Calculated properties

ωB97M-V/SMD//B3LYP-D4 predicts that TS1 for Mo–O cleavage by HCl in the MoO3 cluster model MoO2(OH)-OMoO2OH in aqueous solution (3 further explicit waters, etchant at 1 mol/L, its parts already together, a path on which the metal first binds the new group; at this point: Mo-Cl forms) has a Mo-O Wiberg bond order (bond to the leaving group) of 0.73, an intrinsic atomic orbital charge on the central Mo of 1.90 e, an intrinsic atomic orbital charge on the leaving O of -0.80 e and a Mo-Cl Wiberg bond order (forming bond) of 0.17.

rev-vdW-DF2 predicts that the band of the symmetric B-Cl stretch of Cl bonded to B and Ru (mixed with the motion of the slab's own bonds; skeletal bend at Ru bonded to B, Cl and 9 Ru; one mode per cell) at the reacting site after the step BCl3 → BCl2* + Cl* on bare Ru(0001) (1.0 nm² cell) (remark: not checked against measurements; the product may have lower forms) has an infrared intensity (per cell, field normal to the surface) of 2.3 km/mol.

r2SCAN on r2SCAN+rVV10 geometries gives an unsupported 6-cation-layer Hf0.5Zr0.5O2 (110) slab cleaved from the tetragonal P42/nmc phase (Miller indices referred to a 3.6 × 3.6 × 5.2 Å cell, alternating Hf and Zr planes, 2 H2O adsorbed per 26 Å² cell on each surface) (remark: not checked against measurements; it may have no barrier to the lower form; only metastable) an energy relative to the bulk monoclinic (P21/c) phase and free H2O at 0 K of 40.1 meV per cation.

transition-state theory on RPBE with r2SCAN+rVV10's prefactor predicts that one Mo adatom on Mo(110) with substitutional Ga at x = 0.25 in the first atomic layer (remark: not checked against measurements; the added element's arrangement is assumed; the prefactor is assumed, and may be tenfold off) has a rate per path of exchange with a surface atom (25 °C) of 3.5e-06 s⁻¹, a rate per path of exchange with a surface atom (100 °C) of 0.014 s⁻¹, a rate per path of exchange with a surface atom (250 °C) of 170 s⁻¹ and a rate per path of exchange with a surface atom (400 °C) of 33000 s⁻¹.

RPBE//r2SCAN+rVV10 predicts that the reaction Ti* + 4 F* + 2 CH4(g) → Ti vacancy + TiF2(CH3)2(g) + 2 HF(g) at a top Ti atom (originally bonded to 4 O and 2 F) on fluorinated anatase TiO2(101), with 10.3 F per nm² (surface area of 1.16 nm² per cell) (remark: r2SCAN+rVV10 missed its lab check on which materials etch) has an overall reaction energy per atom removed of 5.49 eV.

rev-vdW-DF2//r2SCAN+rVV10 gives tricarbonyl(2,3-dimethylbutadiene)ruthenium adsorbed on amorphous SiO2 with 2.1 OSiMe3 and 2.1 OH per nm² (adsorbed without dissociation, 0.69/nm²) (remark: not checked against measurements; one small patch, and a learned potential made the glass; the surface is metastable, as it has a lower form) an adsorption energy (negative if bound) of -0.65 eV.

r2SCAN+rVV10 gives a free-standing rhombohedral (R3) HfO2(111) slab with 5 cation layers (indexed on a 5.1 × 5.1 × 5.1 Å cell, with 1 × (OH⁻ added on the positive face and H⁺ added on the negative face) per 44 Å² cell, faces named by its polarization as cut) (remark: not checked against measurements; the film left that phase as it relaxed, and what it became depends on the search; rough, as the bare film leaves this phase) an energy change from the bare film (per pair of charges put on the faces, taking up H2O, negative if favorable) of -2.546 eV.

rev-vdW-DF2 gives an ordered monolayer of the phosphonic acid C8H19O3P (R-PO(OH)2 → RPO3* + H2, R = octyl) on bare W(110) (4.04 molecules per nm², 2 per cell) (remark: not checked against measurements) a reaction energy per molecule (from the uncoated surface and the gas, negative if favourable) of -3.93 eV, a reaction energy per area (from the uncoated surface and the gas, negative if favourable) of -15.9 eV/nm² and a work function of the uncoated surface of 5.07 eV.

r2SCAN meta-GGA gives Hf5Ge3 (space group P6_3/mcm, hexagonal) (at the r2SCAN equilibrium geometry) a ballistic conductance per area (across the (0001) plane) of 0.392 ×10¹⁵ S/m², a ballistic conductance per area (across the (10-10) plane) of 0.254 ×10¹⁵ S/m², a ballistic conductance per area (across the (11-20) plane) of 0.252 ×10¹⁵ S/m² and a ballistic conductance per area (across the (10-11) plane) of 0.363 ×10¹⁵ S/m².

r2SCAN meta-GGA predicts that a vacancy on the silicon sublattice (VSi) in Ru2Si (space group Pnma, orthorhombic) (remark: this method missed its lab check on diffusion in compounds; its lowest form is Ru vacancy plus Ru on Si's site) has a migration barrier (along a) of 2.87 eV, an activation energy of diffusion, formation plus migration (along a, stoichiometric crystal at 300 °C) of 5.11 eV, a saddle-point energy relative to the unreconstructed defect (along a) of 2.30 eV, a migration barrier (along b) of 2.05 eV, an activation energy of diffusion, formation plus migration (along b, stoichiometric crystal at 300 °C) of 4.29 eV and a migration barrier counted from the lowest metastable state on its path (along b) of 1.67 eV.

HSE06 (partly with r2SCAN force constants) + T-matrix and Boltzmann transport gives a sulfur-for-nitrogen substitution (SN) in beta-Si3N4 (site: N 2c (3-fold axis), charge state: +1, 1E20 defects/cc, w/o free-carrier scattering, directional avg.) (remark: the same calculation in r2SCAN missed its lab check on dopants that give free carriers; the defect's scattering is probably a little low; this method makes the pure crystal's conductivity far too high) a lattice thermal conductivity at 300 K (with only the defect's force-constant change) of 142 W/(m K).

scalar-relativistic CCSD(T) predicts that an isolated pair of neutral Al atoms (lowest electronic state found, spin-unrestricted) (remark: unlike r2SCAN's) has a net number of unpaired spins (0.15 Å apart) of 0.00 and a net number of unpaired spins (0.7 Å apart) of 0.00.

TASK on r2SCAN+rVV10 geometries predicts that a wurtzite Al0.67Sc0.33N(0001) capacitor with short-circuited Mo(110) electrodes (8 cation planes thick, ordered alloy with zigzag chains of the rarer cation, bcc Mo strained to fit the film, abrupt single-domain model, with 1 N added for each outermost cation at its top interface, polarized away from the top interface) (remark: not checked against measurements; an electrode reconstructed) has a shift of the top interface's electron barrier from the stoichiometric interface's of 1.22 eV.

DFT-LDA gives wurtzite AlN with Zn on 8.33% of the cation sites and Si on 8.33% of the cation sites ((0001) film at +2% biaxial strain, one quasi-random Al40Zn4Si4N48 cell, uniform polarization reversal through the layered hexagonal structure) (remark: the same calculation in r2SCAN+rVV10 missed its lab check; real films switch at far lower fields) an intrinsic coercive field from the path's steepest slope (forward) of 28.2 MV/cm and an intrinsic coercive field from the path's steepest slope (backward) of 28.8 MV/cm.

ωB97M-V//ωB97X-D3(BJ) gives gaseous SiH3(vinyl) (name: vinylsilane) (remark: not checked against measurements) a vertical ionization energy of 10.28 eV and an adiabatic ionization energy of 9.71 eV.

r2SCAN ΔSCF on r2SCAN+rVV10 geometries gives a surface Ru atom (bonded to 6 Al and 4 Ru, and to 2 C and Ru of the adsorbate; 0.2 Å above the adsorbate-free surface's top heavy atom) beside reacted Ru(EtCp)2 (split into C14H17Ru (on Al and Ru) and H (on Ru)) on bare RuAl(110) (coverage 1.00 per nm²) (remark: its lab check passed, but had no case like this; its calibration, in a metal, may not carry over; other products may be lower) a core-level Ru 3d5/2 binding energy (from the Fermi level, calibrated to one measured line) of 279.16 eV.